Calculated properties

Formula	Space group	System	Functional	Remark	Total magnetic moment per atom [μB/atom]
beta-Co2O7P2	-	(110)-oriented surface, d_slab = 15.0 Å	HSE12	-	0.55
tetragonal Co4Fe5Ni	P4/m, tetragonal	(101)-oriented surface, d_slab = 10.3 Å	HSEsol	-	2.40
tetragonal CCo2MnSc	P4/mmm, tetragonal	-	DFT-LDA	-	0.37
SiTiZr	-	(001) film, ~7 Å thick, indexed on the ordered crystal's axes, outermost Zr replaced by V	r2SCAN meta-GGA	doubtful	0.34
trigonal Co2CuTi3	P-3m1, trigonal	-	DFT-LDA	-	0.00
tetragonal Cu2MgMnS4	I-42m, tetragonal	(100)-oriented surface, d_slab = 8.0 Å	r²SCAN+rVV10	-	0.38
tetragonal C2FeSc	P4/nmm, tetragonal	-	r2SCAN meta-GGA	-	0.46
F2TlV	-	(11-20) film, ~10 Å thick, indexed on the ordered crystal's axes, outermost Tl replaced by In	DFT (PBEsol)	-	0.74